SevenNet-l3i5+D3(BJ) (machine-learned potential) run on LaY3O4F4 (I4mm) finished: shear modulus (Hill average) = 43.38 GPa, Young's modulus (Hill average) = 116.1 GPa, highest zone-centre vibration of the computed cell = 594.9 cm⁻¹, Poisson's ratio (Hill average) = 0.338, longitudinal speed of sound in a polycrystal = 5.774 km/s, transverse speed of sound in a polycrystal = 2.855 km/s